DFT results

calcium gold scandium telluride CaAuScTe3 (space group No. 63)
functional: r2SCAN with spin–orbit coupling
spin-splitting energy ΔE (VB): 0.00 meV
VB spin-splitting coefficient α: 0.00 eV Å
conduction-band spin splitting: 0.00 meV
coefficient α of the linear-in-k spin splitting in the conduction band: 0.00 eV Å

potassium beryllium gallium chloride KBe2GaCl6 (space group No. 15)
functional: r2SCAN+rVV10
V_zz at the K nucleus: -0.90 ×10²¹ V/m²
K-site field-gradient asymmetry parameter: 0.33
K quadrupolar coupling magnitude: 1.32 MHz
highest NQR transition frequency for K: 0.670 MHz
V_zz at the Be nucleus: -0.29 ×10²¹ V/m²
Be-site field-gradient asymmetry parameter: 0.45

lanthanum chromium nitride La2CrN4 (space group No. 62)
functional: HSE
theoretical smallest direct gap: 2.52 eV
theoretical energy gap including spin-orbit interaction: 2.44 eV

Na15Sn4 (space group I-43d)
functional: r²SCAN
bulk elastic modulus: 16 GPa